Calculated properties

* clean Si(001) 2×1, reaction Si2H6(g) → SiH3* + SiH3* (dissociative adsorption; the two halves go to the two atoms of one dimer) at whichever two nearby dimer atoms give the lowest path (bare Si and bare Si), cell cross-section 2.36 nm² parallel to the surface: rev-vdW-DF2//r2SCAN+rVV10 (remark: not checked against measurements) adsorption energy prior to reaction, negative for binding -0.60 eV, reaction energy relative to the separated reactants -2.36 eV